Calculations on tetragonal BaCuPSn (P4/nmm, no. 129) with r2SCAN+rVV10 yield a tin 5p occupation number per atom of 2.9, a Sn 5p-band center vs. EF (occupied states) of -2.44 eV, a phosphorus 3p occupation number per atom of 4.5 and a P 3p-band center vs. EF (occupied states) of -2.91 eV.
With r²SCAN, we obtain for hexagonal AuSmSn (P6₃mc, no. 186) a samarium 5d occupation number per atom of 2.2, a Sm 5d-band center vs. EF (occupied states) of -3.03 eV, a gold 5d occupation number per atom of 9.6, an Au 5d-band center vs. EF (occupied states) of -5.50 eV, a tin 5s occupation number per atom of 1.4 and a Sn 5s-band center vs. EF (occupied states) of -8.18 eV.
Calculations on Sc3SbS (C2/c) with r²SCAN yield a sulfur 3p occupation number per atom of 4.7 and a S 3p-band center vs. EF (occupied states) of -5.51 eV.
Calculations on orthorhombic Mn₁₀ScSi₂ (Cmcm, no. 63) with r²SCAN yield a scandium 3d occupation number per atom of 1.9, a Sc 3d-band center vs. EF (occupied states) of -2.00 eV, a manganese 3d occupation number per atom of 5.7, a Mn 3d-band center vs. EF (occupied states) of -2.87 eV, a silicon 3p occupation number per atom of 3.5 and a Si 3p-band center vs. EF (occupied states) of -4.09 eV.
Calculations on Sr2N2F (C2/c) with r²SCAN yield a nitrogen 2p occupation number per atom of 4.0, a N 2p-band center vs. EF (occupied states) of -4.53 eV, a fluorine 2p occupation number per atom of 5.8 and a F 2p-band center vs. EF (occupied states) of -7.04 eV.
Calculations on tetragonal AlSn₄Sr₂Zn₃ (P4̄m2, no. 115) with r²SCAN yield a zinc 3d occupation number per atom of 10, a Zn 3d-band center vs. EF (occupied states) of -7.97 eV, an aluminum 3p occupation number per atom of 2.2, an Al 3p-band center vs. EF (occupied states) of -4.30 eV, a tin 5s occupation number per atom of 1.6 and a Sn 5s-band center vs. EF (occupied states) of -7.76 eV.
With r²SCAN, we obtain for orthorhombic Ba₂In₄PdRh (Amm2, no. 38) a barium 5p occupation number per atom of 5.9, a Ba 5p-band center vs. EF (occupied states) of -13.83 eV, a rhodium 4d occupation number per atom of 8.6, a Rh 4d-band center vs. EF (occupied states) of -1.94 eV, a palladium 4d occupation number per atom of 9.4 and a Pd 4d-band center vs. EF (occupied states) of -3.08 eV.
Calculations on orthorhombic Ga₂Mg₈Zn₃ (Cmmm, no. 65) with r²SCAN yield a zinc 3d occupation number per atom of 10, a Zn 3d-band center vs. EF (occupied states) of -7.54 eV, a gallium 4s occupation number per atom of 1.7, a Ga 4s-band center vs. EF (occupied states) of -6.40 eV, a gallium 4p occupation number per atom of 4.0 and a Ga 4p-band center vs. EF (occupied states) of -2.08 eV.
Calculations on Sb2OSe2 (Cmc21) with r²SCAN yield a selenium 4p occupation number per atom of 4.5 and an occupied Se 4p band centre relative to the VBM of -2.67 eV.
Calculations on tetragonal CaCm₂S₄ (I4̄2d, no. 122) with r²SCAN yield a Cm 6d orbital occupancy per atom of 1.9, a Cm 5f orbital occupancy per atom of 7.1, a centroid of the occupied Cm 5f PDOS (VBM set to zero) of -2.52 eV, a sulfur 3p occupation number per atom of 4.8 and an occupied S 3p band centre relative to the VBM of -2.20 eV.
Calculations on RbHgZnCl5 (C2/c) with r2SCAN+rVV10 yield a rubidium 4p occupation number per atom of 6.0, an occupied Rb 4p band centre relative to the VBM of -8.46 eV, a mercury 5d occupation number per atom of 10, an occupied Hg 5d band centre relative to the VBM of -5.21 eV, a zinc 3d occupation number per atom of 10 and an occupied Zn 3d band centre relative to the VBM of -4.94 eV.
With r²SCAN, we obtain for hexagonal Bi₃In₃Sc₁₀ (P6̄2m, no. 189) a bismuth 6s occupation number per atom of 1.6, a Bi 6s-band center vs. EF (occupied states) of -11.73 eV, a bismuth 6p occupation number per atom of 3.9 and a Bi 6p-band center vs. EF (occupied states) of -3.31 eV.